Simulation summary

Task: estimate the HSE06 result for a pair made of substitutional Y on the Zr site and a vacant O site in ordered Hf0.5Zr0.5O2 (space group Pc, No. 7) (polar orthorhombic phase, Hf and Zr in alternate (001) planes, charge 0, spin 1/2, on the O site with 1 Hf and 2 Zr at a mean 2.11 Å, about C1 symmetry, nucleus: Zr with 6 O at 2.01 to 2.25 Å, 3.59 Å from the atom with the most spin) (remark: the isotropic part is numerically unsure by about 3 MHz; the isotropic part lacks core polarization).
Answer: smallest-magnitude principal value of the ⁹¹Zr hyperfine tensor -28.0 MHz, zirconium-91 principal hyperfine coupling (intermediate in magnitude) -31.2 MHz and ⁹¹Zr hyperfine interaction tensor eigenvalue of greatest magnitude -61.1 MHz

Q: What does HSE06 give for a pair made of substitutional C on the O site and substitutional Cl on the O site in monoclinic ZrO2 (space group P2_1/c, No. 14) (charge 0, spin 1/2, on the O site with 4 Zr at a mean 2.21 Å and the O site with 3 Zr at a mean 2.09 Å, about C1 symmetry, nucleus: Zr with 6 O at 2.03 to 2.22 Å and 1 Cl at 2.44 Å, 4.71 Å from the atom with the most spin) (remark: this charge is never the stable one; the isotropic part is numerically unsure by about 3 MHz; the isotropic part lacks core polarization)?
A: The smallest-magnitude principal value of the ⁹¹Zr hyperfine tensor is -11.0 MHz, the zirconium-91 principal hyperfine coupling (intermediate in magnitude) is -11.4 MHz and the ⁹¹Zr hyperfine interaction tensor eigenvalue of greatest magnitude is -18.4 MHz.